Computed values

Nb3CN2 (R32), point defect Ta_Nb (site 1 of 2), 1 in 24 by HISS → mean density of states in a window of roughly ±0.4 eV centred on EF 0.275 states/eV per atom
LaRu2GeP (I4mm), neutral Ge-on-Ru antisite, 25-atom cell by DFT (PBEsol) → mean density of states in a window of roughly ±0.4 eV centred on EF 0.529 states/eV per atom
Ni5Co5Y2 (Pmmm), point defect Pt_Co (next to 3 Co and 5 Ni), 1 in 10 by DFT (PBEsol) → mean density of states in a window of roughly ±0.4 eV centred on EF 1.244 states/eV per atom, spin polarization P close to the Fermi level -49.62 %, total spin moment ms of the cell 15.69 μB, maximum local spin moment 1.526 μB
CuGePSe (R3m), neutral point defect V_Ge, 28-atom cell by HSEsol → mean density of states in a window of roughly ±0.4 eV centred on EF 0.317 states/eV per atom
TaTi3Ge2Si6 (C222), neutral point defect Si_Ge, 24-atom cell by vdW-DF-cx → mean density of states in a window of roughly ±0.4 eV centred on EF 0.291 states/eV per atom
Y4SnC2Bi (P-6m2), neutral point defect V_Y (site 2 of 2), 32-atom cell by r2SCAN+D3(BJ) (remark: doubtful) → mean density of states in a window of roughly ±0.4 eV centred on EF 0.413 states/eV per atom
FeNb2 (I4/mcm), point defect Co_Fe, 1 in 8 by WC → mean density of states in a window of roughly ±0.4 eV centred on EF 1.152 states/eV per atom
Ta5BaO8 (P4/m), neutral point defect N_i, 28-atom cell by DFT (PBEsol) → mean density of states in a window of roughly ±0.4 eV centred on EF 0.238 states/eV per atom
B2 CoAl (Pm-3m), In substituting for Al, 1 in 16 by OFR2 → mean density of states in a window of roughly ±0.4 eV centred on EF 0.513 states/eV per atom
CsCl-type CoTi, point defect Pb_Co, 1 in 16 by r2SCAN+rVV10 → mean density of states in a window of roughly ±0.4 eV centred on EF 0.707 states/eV per atom, spin polarization P close to the Fermi level 59.76 %, total spin moment ms of the cell 15.07 μB, maximum local spin moment 1.533 μB
ZnY6Se5 (C2/m) by HSE06 hybrid DFT → mean density of states in a window of roughly ±0.4 eV centred on EF 0.290 states/eV per atom
Ta2ScBa3O9 (P-3m1), point defect N_O (next to 2 Ta), 1 in 18 by r2SCAN meta-GGA → mean density of states in a window of roughly ±0.4 eV centred on EF 0.155 states/eV per atom